According to r2SCAN+rVV10, a (10-10)-oriented F6Li2Nb surface (P-31m) (t_film = 12.8 Å) has a calculated E_gap of 0.00 eV.